DFT results

## TiAuAg2 [I4/mmm]
rSCAN results
remark: doubtful: it relaxed to a cell whose proportions differ from the given one's by over 8%
formation energy per atom: -0.06 eV per atom

## HfZrMoZn [P4mm]
PBEsol results
remark: without LO-TO splitting
highest optical phonon frequency at Γ: 217 cm^-1

## Na2Bi2O2SSe [P4mm]
BEEF-vdW results
electron effective mass m*: 0.27 mₑ

## Cu2In [Cmcm, no. 63]
HISS results
atomic volume: 15.2 Å^3/atom

## In2AlBN4 [Amm2]
HSE06 results
formation energy per atom: -0.24 eV per atom

## In4PSb3 [Amm2]
LDA results
computed energy band gap: 0.00 eV

## MnPt3 [Pm-3m, no. 221], on the lattice of MnFe3
LDA results
net magnetization: 0.00 Bohr magnetons per atom
expt.: unstrained MnPt3 (Cu3Au type, Pm-3m): saturation moment per atom = 1.03 μB (77 K)

## GeBiTe2Se [C2, no. 5], +1% biaxial strain in the (001) plane, other dimensions held
HSE06+D3(BJ) results
lowest ω_opt(Γ) (< 0 if imaginary): 22.13 cm^-1

## Rb4TeSeS4 [Cm, no. 8], on the lattice of Cs4TeSeS4
DD-RSH-CAM results
computed energy band gap: 3.18 eV

## ordered Si0.1Ge0.9 [Cm, no. 8]
HSE12s results
atomic volume: 22.6 Å^3/atom

## GaAl2B2N5 [R3m, no. 160]
PBEsol results
formation energy per atom: -0.93 eV per atom

## rhombohedral Bi2Te3 [R-3m, no. 166], at 3 GPa
r2SCAN+D3(BJ) results
computed energy band gap: 0.50 eV
expt.: Bi2Te3 (tetradymite-type, R-3m) at ambient pressure: band gap = 0.13 eV (300 K)